Calculated properties

formula  space group  case  theory  remark  γ_surf [J/m2]
TiVMoN3(10-11) surface  No. 174  -  DFT-r2SCAN  -  2.19
PrSiC6(0001) surface  No. 191  -  r2SCAN+rVV10  -  0.25
Zr2Ir(332) surface  No. 140  -  DFT-r2SCAN  -  1.94
Ta2PdC(0001) surface  No. 164  -  DFT-r2SCAN  -  1.14
Ru2AlSi  P4/mmm  (103) surface  DFT-r2SCAN  -  2.50
Zr4In2GaN2(0001) surface  No. 156  -  DFT-r2SCAN  -  0.97
HfCuSb2  I-42d  (101) surface  r2SCAN+rVV10  -  0.11
La3TaSeS6(20-21) surface  No. 173  -  DFT-r2SCAN  perhaps lowered by a distortion  0.56
MgAl2GeN4(103) surface  No. 121  -  DFT-r2SCAN  -  2.61
Al2VO4(011) surface  No. 74  -  DFT-r2SCAN  perhaps lowered by a distortion  0.98
SrNb2O3(001) surface  No. 139  -  DFT-r2SCAN  -  0.90
monazite-type lanthanum vanadate(010) surface  -  -  DFT-r2SCAN  -  0.61
Ba2NI(0001) surface  No. 166  -  r2SCAN+rVV10  -  0.54
La2RuPtAl2(001) surface  No. 26  -  DFT-r2SCAN  -  1.17
HfGe7O16(011) surface  No. 3  -  DFT-r2SCAN  -  1.09
SrNd2Os3Si9  Fmm2  (011) surface  DFT-r2SCAN  -  1.44
ZnNi4O5(31-2) surface  No. 12  -  r2SCAN+U  -  1.07
Si3P4(210) surface  No. 31  -  DFT-r2SCAN  -  0.92
Sr4HfIr2TaO12  P-1  (1-12) surface  DFT-r2SCAN  -  1.53
GaAl2Sb3(010) surface  No. 31  -  r2SCAN+rVV10  -  0.67
LaNi2In2  C2/m  (310) surface, no spin  DFT-PBEsol  -  0.99
MgZnTiO4  P4122  (110) surface  DFT-r2SCAN  may be polar  1.71
Ga2GeS  I-42d  (211) surface  DFT-r2SCAN  -  0.70
ScAlZr2N2  P63/mmc  (10-10) surface  DFT-r2SCAN  -  1.53
K2Co3Ga13(001) surface  No. 51  spin-paired calculation  DFT-PBEsol  -  0.37
Zr3Au2N2(0001) surface  No. 166  -  DFT-r2SCAN  -  1.04
Co5SiB2  I4/mcm  (102) surface  DFT-r2SCAN  -  2.31
Ba2RhH6(112) surface  No. 139  -  DFT-r2SCAN  -  0.47
Mn2FeAl4Si2(109) surface  No. 139  spin-paired calculation  DFT-r2SCAN  may be polar  2.35
Nb36O37(111) surface  No. 65  -  DFT-r2SCAN  -  2.35
LaAl3O6(10-1) surface  No. 15  -  DFT-r2SCAN  -  0.85
Co2Ta4Se13  C2/m  (40-3) surface, no spin  r2SCAN+rVV10  -  0.27